[r²SCAN] Zn at the Σ9 (221)[1-10] symmetric tilt grain boundary in fcc Rh, substituting on the most compressed Rh site, one solute atom per 0.87 nm² (remark: this method missed its lab check): solute binding energy relative to a substitutional site in bulk Rh, negative if bound = -0.06 eV